Relaxed structures from a DFT study of Re on Si's site in SiO2 (P3221)

They can include metastable forms, forms that only their symmetry keeps from distorting, and reference structures, such as a clean host or a free molecule. Many lattices were held, and may come from another functional. Learned potentials proposed many of the starting structures, and made any amorphous part.

A supercell with the defect (96 O, 1 Re and 47 Si atoms, charge +2, net moment 1 μB), relaxed in HSE06:
144
Lattice="-12.2981 4.2602 0 -2.4596 -12.7805 0 7.3788 4.2602 10.8321" pbc="T T T"
Si -3.618 -6.219 0.032
Si -10.999 -2.013 0.018
Si -1.178 -2.014 0
Si -8.537 2.215 0.022
O -4.608 -10.298 0.626
O -2.149 -6.007 0.65
O -4.621 -1.776 0.649
O -12.008 2.504 0.622
O -7.086 2.483 0.65
O -7.073 -5.995 0.673
O -9.551 -1.762 0.665
O -11.987 -5.786 0.917
O -9.547 -6.771 1.103
O -2.226 -11.134 1.238
O -4.614 -6.732 1.185
O -12.007 -2.553 1.163
O -7.082 -2.503 1.155
O -2.167 -2.503 1.176
O -9.56 1.748 1.173
O -4.608 1.784 1.16
Si -6.072 -6.504 1.834
Si -1.155 -6.531 1.811
Si -3.633 -2.289 1.815
Si -8.525 -2.247 1.814
Si -11.027 1.985 1.796
Si -6.07 2.002 1.811
Si -3.782 -10.793 1.897
Si -10.841 -6.541 1.979
O -1.699 -7.957 2.374
O -11.572 -7.89 2.403
O -6.583 -7.905 2.441
O -4.137 -3.678 2.459
O -9.037 -3.633 2.47
O 0.737 -3.641 2.45
O -6.564 0.621 2.466
O -1.755 0.586 2.483
O 1.325 -1.12 2.928
O -6.022 3.145 2.948
O -3.556 -9.664 2.987
O -1.077 -5.457 3.004
O -6.019 -5.407 3.011
O -3.595 -1.186 3
O -8.452 -1.127 2.973
O -10.776 -5.463 3.135
Si -7.538 -8.505 3.597
Si -2.602 -8.504 3.606
Si -5.072 -4.265 3.64
Si -0.163 -4.28 3.63
Si -7.513 0.01 3.62
Si -10.046 4.263 3.597
Si -9.888 -4.221 3.698
Si -2.68 -0.052 3.666
O -8.482 -7.341 4.203
O -3.523 -7.342 4.208
O 1.341 1.182 4.199
O -1.114 -3.157 4.286
O -10.887 -3.122 4.3
O -5.992 -3.109 4.28
O -3.583 1.126 4.28
O -8.443 1.164 4.256
O -9.1 3.664 4.74
O -1.668 -9.121 4.758
O -4.153 -4.88 4.819
O 0.804 -4.874 4.775
O -8.931 -4.814 4.847
O -6.59 -0.609 4.792
O -1.699 -0.647 4.791
O -4.153 3.65 4.762
Si -8.508 -6.265 5.415
Si -3.598 -6.267 5.414
Si 1.315 -6.243 5.443
Si -6.059 -1.984 5.429
Si -1.147 -2.02 5.429
Si -8.531 2.304 5.39
Si -3.632 2.274 5.418
Si 1.292 2.267 5.405
O -7.039 -6.12 6.046
O 0.324 -1.766 6.032
O -2.173 2.514 6.049
O 2.751 2.483 6.039
O -7.071 2.648 5.989
O -2.147 -6.021 6.061
O -9.524 -1.735 6.09
O -4.603 -1.737 6.088
O 0.278 1.752 6.545
O -7.08 6.021 6.549
O -4.578 -6.848 6.565
O 0.314 -6.748 6.599
O -7.047 -2.477 6.618
O -2.131 -2.486 6.627
O 2.801 -2.463 6.586
O -4.641 1.795 6.584
Si -6.045 -6.648 7.187
Si -1.149 -6.514 7.23
Si -8.526 -2.285 7.22
Si -3.593 -2.242 7.232
Si 1.325 -2.245 7.205
Si -1.17 2.003 7.206
Si 3.762 1.993 7.199
Si -6.108 2.098 7.153
O -6.747 0.701 7.683
O 0.822 -3.639 7.843
O -1.714 0.617 7.836
O 3.247 0.614 7.848
O -1.673 -7.891 7.876
O -9.026 -3.655 7.883
O -4.129 -3.64 7.862
O -4.125 4.787 7.872
O -5.969 -5.505 8.346
O -1.086 -5.378 8.379
O 3.848 -5.445 8.435
O 1.369 -1.137 8.378
O -6.052 3.107 8.406
O -1.08 3.108 8.377
O 3.832 3.115 8.358
O -3.564 -1.175 8.455
Si -4.987 -4.419 8.942
Si -7.634 0.114 8.854
Si 2.302 -8.539 9.02
Si -0.124 -4.248 9
Si -2.604 0.008 9.028
Si 2.307 0.011 9.012
Si -5.09 4.234 9.047
Si -0.148 4.252 9.025
O -6.069 -3.251 9.604
O 1.374 -7.385 9.657
O -1.046 -3.099 9.655
O 3.83 -3.136 9.734
O -3.559 1.121 9.69
O 1.372 1.147 9.66
O -6.012 5.401 9.66
O -1.102 5.392 9.666
O -6.399 -0.505 9.901
O -4.146 -4.895 10.209
O 0.815 -4.871 10.161
O -1.659 -0.603 10.186
O 3.252 -0.611 10.169
O -4.174 3.619 10.221
O 0.782 3.645 10.195
O 5.695 3.64 10.194
Si 1.286 -6.263 10.803
Re -6.052 -1.968 10.831
Si -1.113 -1.98 10.806
Si 1.302 2.258 10.83
